Calculated properties

Within DFT-PBEsol, hafnium digermanide(0001) (No. 180) (21.0 Å film) is found to have a specific surface energy of 1.8 J m⁻².
Neutral Al_Sc in L21 ScAu2Al (32-atom cell, from the pure elements) was studied in DFT-PBEsol, where its E_f equals 1.8 eV.